First-principles data

| crystal | case | theory | remark | result |
|---|---|---|---|---|
| interstitial Ga near the interface of amorphous Al2O3 on amorphous InGaZn4O7 | 4.7 Å into the amorphous Al2O3 from interface 1, bonded to 5 O at charge +3, bonded to 1 Al + 2 O at charge +1 | HISS | one site in one model; one charge is only metastable; not converged with the cell's size; the same calculation in HSE06 missed its lab check | defect level (+3/+2) above E_V of a-InGaZn₄O₇ 4.39 eV; defect level (+3/+1) above E_V of a-InGaZn₄O₇ 3.57 eV |
| Zn on Hf's site near the interface of amorphous HfO2 on amorphous InGaZn4O7 | 1.7 Å into the amorphous HfO2 from interface 1, at a site bonded to 7 O | r2SCAN | one site in one model; the glass itself may hold the carrier; includes a wider rearrangement of the stack; the same calculation in HSE06 missed its lab check | defect level (-1/-2) above E_V of a-InGaZn₄O₇ 0.28 eV |